According to r2SCAN+rVV10, Al2SeS2 (space group Cc, No. 9) has a volumetric mass density of 2.93 g/cc, a signed distance to the hull of all other phases (positive above) of 18 meV per atom and a cohesion energy of 4.42 eV per atom.
At the r²SCAN level, 211 MAX phase Nb2AlC shows a volumetric mass density of 6.41 g/cc, a signed distance to the hull of all other phases (positive above) of 1 meV per atom, a cohesion energy of 6.61 eV per atom and a DOS at the Fermi level of 0.39 per eV per atom. Measurements on it find a density of 6.34 g/cm³ (polycrystal).